DFT results

According to r²SCAN+rVV10, wurtzite Al0.75Sc0.25N(0001) sandwiched between short-circuited Co(0001) electrodes (8 cation planes thick, ordered alloy with zigzag chains of the rarer cation, hcp Co strained to fit the film, abrupt single-domain model, planes counted from the interface that the polarization points away from) (remark: not checked against measurements; an electrode reconstructed) has a N(EF) in cation plane 1 of 0.016 per eV per cation, a N(EF) in cation plane 2 of 0.0020 per eV per cation, a N(EF) in cation plane 3 of 0.00019 per eV per cation, a N(EF) in cation plane 4 of 3.5e-05 per eV per cation, a N(EF) in cation plane 5 of 9.8e-05 per eV per cation and a N(EF) in cation plane 6 of 0.00057 per eV per cation.
According to r²SCAN+rVV10, a shorted MFM stack of RhAl(110)/o-Hf0.5Zr0.5O2(001) (Pca21)/RhAl(110) (8 cation planes thick, ordered alloy, CsCl-type RhAl strained to fit the film, abrupt single-domain model, polarization counted from cubic fluorite, polarized from bottom to top, with one O moved from the film's outermost layer into the electrode at the bottom interface, one per 79 Å², neutral cell, planes counted from the interface that the polarization points away from) (remark: not checked against measurements; an electrode reconstructed) has a N(EF) in cation plane 1 of 0.037 per eV per cation, a N(EF) in cation plane 2 of 0.0015 per eV per cation, a N(EF) in cation plane 3 of 0.00014 per eV per cation, a N(EF) in cation plane 4 of 1.3e-05 per eV per cation, a N(EF) in cation plane 5 of 3e-05 per eV per cation and a N(EF) in cation plane 6 of 0.00035 per eV per cation.
At the r²SCAN+rVV10 level, a shorted capacitor of wurtzite AlN (0001) between Mo(110) electrodes (8 cation planes thick, bcc Mo strained to fit the film, abrupt single-domain model, polarized from bottom to top, with one N moved from the film's outermost layer into the electrode at the bottom interface, one per 42 Å², neutral cell, planes counted from the interface that the polarization points away from) (remark: not checked against measurements) shows a N(EF) in cation plane 1 of 0.021 per eV per cation, a N(EF) in cation plane 2 of 0.0011 per eV per cation, a N(EF) in cation plane 3 of 0.00011 per eV per cation, a N(EF) in cation plane 4 of 1.7e-05 per eV per cation, a N(EF) in cation plane 5 of 6.8e-05 per eV per cation and a N(EF) in cation plane 6 of 0.00058 per eV per cation.
According to r²SCAN+rVV10, a ferroelectric Pca2_1 ZrO2(001) film sandwiched between Ta(110) electrodes under short-circuit conditions (8 cation planes thick, bcc Ta strained to fit the film, abrupt single-domain model, polarization counted from cubic fluorite, planes counted from the interface that the polarization points away from) (remark: not checked against measurements) has a N(EF) in cation plane 1 of 0.16 per eV per cation, a N(EF) in cation plane 2 of 0.011 per eV per cation, a N(EF) in cation plane 3 of 0.00090 per eV per cation, a N(EF) in cation plane 4 of 9e-05 per eV per cation, a N(EF) in cation plane 5 of 9e-05 per eV per cation and a N(EF) in cation plane 6 of 0.0010 per eV per cation.
At the r²SCAN+rVV10 level, a shorted capacitor of tetragonal (P4mm) KNbO3 (001) between SrO-ended SrRuO3(001) electrodes (17 cation planes thick, ending in NbO2, cubic perovskite SrRuO3 strained to fit the film, abrupt single-domain model, planes counted from the interface that the polarization points away from) (remark: not checked against measurements) shows a N(EF) in cation plane 1 of 0.041 per eV per cation, a N(EF) in cation plane 2 of 0.00093 per eV per cation, a N(EF) in cation plane 3 of 0.0026 per eV per cation, a N(EF) in cation plane 4 of 5.2e-05 per eV per cation, a N(EF) in cation plane 5 of 0.0026 per eV per cation and a N(EF) in cation plane 6 of 0.00010 per eV per cation.
At the r²SCAN+rVV10 level, a capacitor stack at 0 V (film: wurtzite AlN (0001), both electrodes: B-terminated ZrB2 (0001)) (8 cation planes thick, AlB2-type ZrB2 strained to fit the film, abrupt single-domain model, planes counted from the interface that the polarization points away from) (remark: not checked against measurements) shows a N(EF) in cation plane 1 of 0.0046 per eV per cation, a N(EF) in cation plane 2 of 0.00032 per eV per cation, a N(EF) in cation plane 3 of 1.9e-05 per eV per cation, a N(EF) in cation plane 4 of 1.3e-06 per eV per cation, a N(EF) in cation plane 5 of 2.9e-06 per eV per cation and a N(EF) in cation plane 6 of 3.7e-05 per eV per cation.
According to r²SCAN+rVV10, a ferroelectric Pca2_1 Hf0.5Zr0.5O2(111) film sandwiched between Ru(0001) electrodes under short-circuit conditions (6 cation planes thick, ordered alloy, hcp Ru strained to fit the film, abrupt single-domain model, polarization counted from cubic fluorite, polarized from bottom to top, with one added H atom just above cation plane 1 from the bottom (by its place in the cubic fluorite), one per 45 Å², neutral cell, planes counted from the interface that the polarization points away from) (remark: not checked against measurements) has a N(EF) in cation plane 1 of 0.084 per eV per cation, a N(EF) in cation plane 2 of 0.0042 per eV per cation, a N(EF) in cation plane 3 of 0.00022 per eV per cation, a N(EF) in cation plane 4 of 0.00037 per eV per cation, a N(EF) in cation plane 5 of 0.0068 per eV per cation and a N(EF) in cation plane 6 of 0.13 per eV per cation.
At the r²SCAN+rVV10 level, a ferroelectric Pca2_1 Hf0.5Zr0.5O2(001) film sandwiched between W(110) electrodes under short-circuit conditions (8 cation planes thick, ordered alloy, bcc W strained to fit the film, abrupt single-domain model, polarization counted from cubic fluorite, with 1/2 O added and 1/2 H added for each outermost cation at its top interface, polarized away from the top interface, planes counted from the interface that the polarization points away from) (remark: not checked against measurements) shows a N(EF) in cation plane 1 of 0.030 per eV per cation, a N(EF) in cation plane 2 of 0.0016 per eV per cation, a N(EF) in cation plane 3 of 0.00012 per eV per cation, a N(EF) in cation plane 4 of 1e-05 per eV per cation, a N(EF) in cation plane 5 of 5e-05 per eV per cation and a N(EF) in cation plane 6 of 0.00063 per eV per cation.
According to r²SCAN+rVV10, a shorted capacitor of tetragonal (P4mm) BaTiO3 (001) between Au(001) electrodes (17 cation planes thick, ending in BaO, fcc Au strained to fit the film, abrupt single-domain model, planes counted from the interface that the polarization points away from) (remark: not checked against measurements) has a N(EF) in cation plane 1 of 0.0082 per eV per cation, a N(EF) in cation plane 2 of 0.017 per eV per cation, a N(EF) in cation plane 3 of 0.00031 per eV per cation, a N(EF) in cation plane 4 of 0.0016 per eV per cation, a N(EF) in cation plane 5 of 1.6e-05 per eV per cation and a N(EF) in cation plane 6 of 0.00013 per eV per cation.
According to r²SCAN+rVV10, a w-Al0.67Sc0.33N(0001) capacitor with MoO2-terminated SrMoO3(001) electrodes under short-circuit boundary conditions (8 cation planes thick, ordered alloy with zigzag chains of the rarer cation, cubic perovskite SrMoO3 strained to fit the film, single domain, polarity named as it started, planes counted from the interface that the polarization points away from) (remark: not checked against measurements; the film didn't stay uniform, so its phase and any polarization are only the starting ones; an electrode reconstructed; an interface reacted) has a N(EF) in cation plane 1 of 0.031 per eV per cation, a N(EF) in cation plane 2 of 0.0021 per eV per cation, a N(EF) in cation plane 3 of 0.00022 per eV per cation, a N(EF) in cation plane 4 of 5.9e-05 per eV per cation, a N(EF) in cation plane 5 of 0.00014 per eV per cation and a N(EF) in cation plane 6 of 0.00084 per eV per cation.
At the r²SCAN+rVV10 level, a shorted capacitor of polar (Pca21) Hf0.5Zr0.5O2 (001) between Si-ended MoSi2(001) electrodes (8 cation planes thick, ordered alloy, tetragonal MoSi2 strained to fit the film, abrupt single-domain model, polarization counted from cubic fluorite, planes counted from the interface that the polarization points away from) (remark: not checked against measurements) shows a N(EF) in cation plane 1 of 0.059 per eV per cation, a N(EF) in cation plane 2 of 0.0023 per eV per cation, a N(EF) in cation plane 3 of 0.00016 per eV per cation, a N(EF) in cation plane 4 of 1.4e-05 per eV per cation, a N(EF) in cation plane 5 of 3.2e-05 per eV per cation and a N(EF) in cation plane 6 of 0.00039 per eV per cation.
At the r²SCAN+rVV10 level, a ferroelectric Pca2_1 Hf0.5Zr0.5O2(001) film sandwiched between Mo(110) electrodes under short-circuit conditions (10 cation planes thick, ordered alloy, bcc Mo strained to fit the film, abrupt single-domain model, polarization counted from cubic fluorite, planes counted from the interface that the polarization points away from) (remark: not checked against measurements) shows a N(EF) in cation plane 1 of 0.097 per eV per cation, a N(EF) in cation plane 2 of 0.0057 per eV per cation, a N(EF) in cation plane 3 of 0.00031 per eV per cation, a N(EF) in cation plane 4 of 2.3e-05 per eV per cation, a N(EF) in cation plane 5 of 2e-06 per eV per cation and a N(EF) in cation plane 6 of 3.7e-06 per eV per cation.